compound & space group & method & remark & result \\
\hline
TiMoNiAl & F$\bar{4}$3m, no. 216 & PET-OMat-S (machine-learned potential) & - & G$_{VRH}$ 51.32 GPa; isotropic Young's modulus in the Voigt–Reuss–Hill (VRH) scheme 138.6 GPa; elastic modulus C$_{11}$ 208.6 GPa; elastic modulus C$_{12}$ 127.9 GPa; elastic modulus C$_{44}$ 60.29 GPa; ν (Hill average) 0.351 \\
Li$_{5}$CuO$_{4}$ & C2/m, no. 12 & MACE-MPA-0 (machine-learned potential) & - & G$_{VRH}$ 42.03 GPa; isotropic Young's modulus in the Voigt–Reuss–Hill (VRH) scheme 107.2 GPa; ν (Hill average) 0.275; longitudinal sound velocity v$_{l}$ (polycrystalline) 7.104 km s⁻¹; isotropic aggregate V$_{S}$ 3.956 km s⁻¹; Debye temperature derived from elastic moduli 608.1 K \\
Ti$_{3}$Zn$_{2}$NiInAl$_{2}$ & Amm2, no. 38 & SevenNet-l3i5 (machine-learned potential) & - & G$_{VRH}$ 31.94 GPa; isotropic Young's modulus in the Voigt–Reuss–Hill (VRH) scheme 87.95 GPa; ν (Hill average) 0.377; longitudinal sound velocity v$_{l}$ (polycrystalline) 5.249 km s⁻¹; isotropic aggregate V$_{S}$ 2.335 km s⁻¹; Debye temperature derived from elastic moduli 312.6 K \\
Sc2SrSnO6 & R3 & rigid-ion Morse (force field) & - & G$_{VRH}$ 71.83 GPa; isotropic Young's modulus in the Voigt–Reuss–Hill (VRH) scheme 186.5 GPa; elastic modulus C$_{11}$ 267.4 GPa; elastic modulus C$_{12}$ 121.9 GPa; elastic modulus C$_{13}$ 98.93 GPa; elastic modulus C$_{33}$ 222.0 GPa \\
La$_{2}$AlSi$_{2}$ & Immm, no. 71 & PET-OMAD-S (machine-learned potential) & - & G$_{VRH}$ 37.65 GPa; isotropic Young's modulus in the Voigt–Reuss–Hill (VRH) scheme 95.40 GPa; ν (Hill average) 0.267; longitudinal sound velocity v$_{l}$ (polycrystalline) 4.710 km s⁻¹; isotropic aggregate V$_{S}$ 2.656 km s⁻¹; Debye temperature derived from elastic moduli 311.8 K \\
TaIrCu & Imm2, no. 44 & SevenNet-0 (machine-learned potential) & - & G$_{VRH}$ 39.86 GPa; isotropic Young's modulus in the Voigt–Reuss–Hill (VRH) scheme 112.5 GPa; ν (Hill average) 0.411; longitudinal sound velocity v$_{l}$ (polycrystalline) 4.022 km s⁻¹; isotropic aggregate V$_{S}$ 1.562 km s⁻¹; Debye temperature derived from elastic moduli 214.8 K \\
Hf$_{4}$Nb$_{4}$ZnIn & Cmmm, no. 65 & MACE-MPA-0 (machine-learned potential) & - & G$_{VRH}$ 37.97 GPa; isotropic Young's modulus in the Voigt–Reuss–Hill (VRH) scheme 103.0 GPa; Γ-point frequency of the computational cell's topmost phonon branch 186.8 1/cm; formation energy referenced to the I4/mmm phases of Hf$_{2}$Nb$_{2}$In and Hf$_{2}$Nb$_{2}$Zn 2.597 meV/atom; ν (Hill average) 0.357; longitudinal sound velocity v$_{l}$ (polycrystalline) 4.005 km s⁻¹ \\
CrNi$_{5}$ & P4/mmm, no. 123 & MEAM (force field) & - & G$_{VRH}$ 82.08 GPa; isotropic Young's modulus in the Voigt–Reuss–Hill (VRH) scheme 214.5 GPa; elastic modulus C$_{11}$ 324.4 GPa; elastic modulus C$_{12}$ 79.64 GPa; elastic modulus C$_{13}$ 152.8 GPa; elastic modulus C$_{33}$ 246.1 GPa \\
Cu$_{2}$CoSiSe$_{2}$Te$_{2}$ & C2, no. 5 & PET-OMat-S (machine-learned potential) & not the ground state & G$_{VRH}$ 20.48 GPa; isotropic Young's modulus in the Voigt–Reuss–Hill (VRH) scheme 54.82 GPa; ν (Hill average) 0.338; longitudinal sound velocity v$_{l}$ (polycrystalline) 3.906 km s⁻¹; isotropic aggregate V$_{S}$ 1.931 km s⁻¹; Debye temperature derived from elastic moduli 224.6 K \\
TiZr$_{2}$Ru & I4/mmm, no. 139 & PET-MAD-S 1.6 (machine-learned potential) & - & G$_{VRH}$ 49.96 GPa; isotropic Young's modulus in the Voigt–Reuss–Hill (VRH) scheme 129.7 GPa; elastic modulus C$_{11}$ 170.8 GPa; elastic modulus C$_{12}$ 109.3 GPa; elastic modulus C$_{13}$ 73.90 GPa; elastic modulus C$_{33}$ 131.9 GPa \\
Ti$_{2}$CuAs$_{4}$ & P$\bar{4}$m2, no. 115 & MACE-MPA-0 (machine-learned potential) & - & G$_{VRH}$ 48.74 GPa; isotropic Young's modulus in the Voigt–Reuss–Hill (VRH) scheme 126.4 GPa; elastic modulus C$_{11}$ 171.8 GPa; elastic modulus C$_{12}$ 80.02 GPa; elastic modulus C$_{13}$ 78.48 GPa; elastic modulus C$_{33}$ 125.7 GPa \\
GeSn & Pmma & PET-OMAD-S (machine-learned potential) & - & G$_{VRH}$ 22.94 GPa; isotropic Young's modulus in the Voigt–Reuss–Hill (VRH) scheme 59.47 GPa; ν (Hill average) 0.296; Vickers hardness (empirical model) 3.463 GPa; longitudinal sound velocity v$_{l}$ (polycrystalline) 3.775 km s⁻¹; isotropic aggregate V$_{S}$ 2.030 km s⁻¹ \\
PtZnGa & P-62m & PET-OMat-S (machine-learned potential) & - & G$_{VRH}$ 30.62 GPa; isotropic Young's modulus in the Voigt–Reuss–Hill (VRH) scheme 84.59 GPa; elastic modulus C$_{11}$ 175.9 GPa; elastic modulus C$_{12}$ 124.6 GPa; elastic modulus C$_{13}$ 103.6 GPa; elastic modulus C$_{33}$ 114.3 GPa \\
Sr$_{2}$SiO$_{4}$ & P2$_{1}$/m, no. 11 & MACE-MPA-0 (machine-learned potential) & - & G$_{VRH}$ 21.50 GPa; isotropic Young's modulus in the Voigt–Reuss–Hill (VRH) scheme 57.44 GPa; ν (Hill average) 0.336; longitudinal sound velocity v$_{l}$ (polycrystalline) 4.612 km s⁻¹; isotropic aggregate V$_{S}$ 2.292 km s⁻¹; Debye temperature derived from elastic moduli 307.2 K \\
In$_{8}$NP$_{7}$ & P$\bar{4}$m2, no. 115 & DFT (PBEsol) & - & G$_{VRH}$ 32.63 GPa; isotropic Young's modulus in the Voigt–Reuss–Hill (VRH) scheme 84.96 GPa; elastic modulus C$_{11}$ 122.6 GPa; elastic modulus C$_{12}$ 35.25 GPa; elastic modulus C$_{13}$ 57.26 GPa; elastic modulus C$_{33}$ 98.08 GPa \\
SnSi13 & R3m & DFT (PBEsol) & - & G$_{VRH}$ 50.29 GPa; isotropic Young's modulus in the Voigt–Reuss–Hill (VRH) scheme 126.5 GPa; elastic modulus C$_{11}$ 156.3 GPa; elastic modulus C$_{12}$ 55.76 GPa; elastic modulus C$_{13}$ 45.15 GPa; elastic modulus C$_{33}$ 176.8 GPa \\